Computed values

Calculations on the reactant complex of the gas-phase protolysis TaH2(CH3O)Cp2 + CH3OH → TaH(CH3O)2Cp2 + H2 (spin singlet) with ωB97X-D3(BJ) yield an interatomic distance for the H-H bond made in the reaction of 3.95 Å and a Mayer bond index for the H-H bond formed by the reaction of 0.00.
With rev-vdW-DF2, we obtain for S diffusion along the coincidence interface of Cu(111) with two sheets of graphene (matched at 12:13 surface cells, rotated by 16.1°, graphene strained by -1.5% and -1.5%) (remark: the same calculation in r2SCAN missed its lab check; an idealized interface) a segregation energy from the Cu lattice interior, most stable bulk site as reference (negative = stable segregation) of -1.26 eV.
Calculations on the O-O pair (Oᵢ–Oᵢ) in ferroelectric orthorhombic HfO₂ (charge 0, at a 3-fold site of O, C1 symmetry, atom: the other of the defect's two O, with 1 O and 3 Hf as neighbours) with r²SCAN yield a highest single-atom vibrational wavenumber with all other atoms frozen of 709 1/cm, a middle principal Einstein frequency of the atom with the rest of the lattice held fixed of 562 1/cm and an Einstein-oscillator wavenumber ν̃_E for one atom vibrating along its axis of smallest force constant in an otherwise rigid lattice of 309 1/cm.
With HISS, we obtain for the O-Si pair (Oᵢ–Si_C) in 4H-SiC (at the k site of C, total magnetic moment 1 μ_B for q = +1 and 0 μ_B for q = 0) (remark: one charge is never the lowest (negative U); from an extrapolated curve; such barriers missed their lab check, and real ones can be far lower) a classical hole-capture energy barrier from the crossing of the configuration-coordinate curves, initial charge 0 of 0.17 eV.
With GGA-PBEsol, we obtain for the band of the torsion of CH3 bonded to Si (mixed with the rock of CH3 bonded to Si; one mode per cell) at the reacting site after the step SiMe3(NMe2) → SiMe3* + NMe2* on bare β-Ga2O3(010) (1.4 nm² cell) (remark: not checked against measurements; the product may have lower forms; less sure, as it couples to atoms that were held) an out-of-plane IR intensity per cell of 0.3 km/mol.
With PBEsol ΔSCF on r2SCAN+rVV10 geometries, we obtain for a C atom (bonded to O and Cr; one of 3 alike) of intact adsorbed Cr(CO)6 on pristine Ru(0001) (adsorbed at a surface density of 0.99 × 10¹⁴ per cm²) (remark: not checked against measurements; at best metastable, as a reacted form is lower) a C 1s CLS with the bare substrate's work function added, vs. gaseous Cr(CO)₆ (C site bonded to O and Cr) of -2.26 eV.
With r2SCAN molecular dynamics, we obtain for the recoil ejection of Al from the surface of bare (101̄0)-oriented AlN surface (one run with a 15.51 eV kick on the Al atom 0.21 Å under the highest atom, 3-fold Al-N bonded to the surface, 25° from the outward normal at a random open azimuth, 0.93 nm² surface cell at 0 K) a backward pull on the Al atom 6.11 fs into the trajectory of 4.04 eV/Å, a backward pull on the Al atom 11.86 fs into the trajectory of 4.21 eV/Å, a backward pull on the Al atom 18.24 fs into the trajectory of 4.40 eV/Å, a backward pull on the Al atom 25.38 fs into the trajectory of 2.43 eV/Å, a backward pull on the Al atom 34.5 fs into the trajectory of 2.23 eV/Å and a backward pull on the Al atom 43.03 fs into the trajectory of 2.05 eV/Å.
With PBEsol on r2SCAN geometries, we obtain for vacancy-mediated migration of Sn in IrO₂ (P4₂/mnm) (substitutional on the Ir site, paired with an Ir vacancy, chemical potentials limited by the elemental phases or spontaneous vacancy formation, competing compounds neglected) (remark: the same calculation in r2SCAN missed its lab check; a structure wasn't relaxed in its final electronic state; diffusion in real samples may be far faster) an activation energy of diffusion with equilibrium vacancies, Ir-rich of 7.68 eV and an activation energy of diffusion with equilibrium vacancies, O-rich of 5.02 eV.
Calculations on R3m InGaZnO₄ with 25% of the Zn atoms replaced by Sn (3.1×10²¹ cm⁻³) (crystalline, Ga and Zn in distinct layers, ordered neutral dopants, lattice constants fixed at pristine r2SCAN values, dopant site symmetry m, SOC neglected) with TASK on r2SCAN geometries (remark: not checked against measurements; the host is distorted throughout the cell; another form is close in energy, and other methods may prefer it) yield a doping-induced valence band edge shift (aligned at the host cores) of -0.309 eV, an unfolded spectral weight of the valence band maximum of 56 % and an atom-projected weight of Sn at the valence band edge E_V of 0.7 %.
Calculations on a lone palladium adatom on monolayer MoSe₂ with transition-state theory on rev-vdW-DF2 with r2SCAN+rVV10's prefactor (remark: the same calculation in r2SCAN+rVV10 missed its lab check on barriers) yield a k_hop per path along the easiest direction (T = 25 °C) of 3.3e+06 s⁻¹, a k_hop per path along the easiest direction (T = 100 °C) of 5.6e+07 s⁻¹, a k_hop per path along the easiest direction (T = 250 °C) of 1.5e+09 s⁻¹ and a k_hop per path along the easiest direction (T = 400 °C) of 8.8e+09 s⁻¹.
Calculations on random substitution of aluminum by germanium in Al₃Sc (Pm3̄m) (Al-site fraction 4%, overall site fraction 2.9/100) with GGA-PBEsol yield a density of 3.23 g/cm3 and a relative volume difference from the pristine crystal with the same number of sites (uncertain by 0.5 percentage points or more) of -0.5 %.
With r2SCAN+rVV10//rev-vdW-DF2, we obtain for the reaction Ni(cyclo[C(CHCH3)CHCHCHCH])(EtCp)* → Ni(EtCp)* + cyclo[C(CHCH3)CHCHCHCH]* on Al-terminated NiAl(100) (remark: the same calculation in rev-vdW-DF2 missed its lab check; a bond is so stretched that an adsorbate may be little more than its pieces) a transition-state energy relative to the adsorbed reactant of 0.72 eV.
Calculations on the transformation of SiF₃(OSiF₃) + H₃PO₄ into SiF₃(OP(O)(OH)₂) + SiF₃(OH) with H2O as the solvent (purely implicit solvation in pure water, undissociated molecules at 1 M) with ωB97M-V/C-PCM//B3LYP-D4 (remark: checked against only a few measurements) yield a ΔG at 25 °C of 10.7 kJ mol⁻¹.
Calculations on the 6-cation-layer free-standing (0001) slab of hexagonal wurtzite GaN (P63mc) (2×2 supercell, 4 OH⁻ adsorbed on the positive surface and as many H⁺ on the negative surface per 35 Å² cell) with LDA on r2SCAN+rVV10 geometries (remark: not checked against measurements; the relaxation didn't fully converge; unsure, as the film's gap is nearly or fully closed in r2SCAN+rVV10; sensitive to the arrangement of H) yield an E_vac(P+ face) − E_vac(P− face) of 2.27 eV.
Calculations on a Ga atom (neighbours O at 1.85, 1.89, 2.00 and 2.04 Å; H at 1.60 Å; nearest metal Ga at 2.92 Å; 1.6 Å from the defect) at an O vacancy with one H 4.1 Å away (charge +1; as H on metal; the missing O was bonded to 3 Ga; the metals nearest to the vacant site are Ga at 2.2 Å, Ga at 2.6 Å, Ga at 2.9 Å, Ga at 3.1 Å and Ga at 3.1 Å) in amorphous In-Ga-O with In:Ga = 1:5 with LAK ΔSCF on r2SCAN geometries (remark: not checked against measurements; a learned potential made the glass; without the cell's charged background, about 0.2 eV higher per unit of positive charge) yield a gallium 2p core-level binding energy minus its mean value in the film without defects of -0.27 eV.
Calculations on the Sb-Bi pair (SbSi–BiSi) in diamond cubic Si (Fd3̄m) (total magnetization (μB): 1 for q = +1, 0 for q = 0) with r²SCAN (remark: it has rearranged away from the named sites; the pair isn't bound at some charges; one vibration describes it poorly; from an extrapolated curve; such values missed their lab check) yield a Huang–Rhys S of the final charge state 0 after a vertical transition at the geometry of charge state +1 of 16.